Crystal	System	Method	Near-Fermi-level density of states (DOS, window half-width ≈ 0.2 eV) [states/eV per atom]
Ti₂CS MAX phase	under 8 GPa	DFT (PBE)	0.249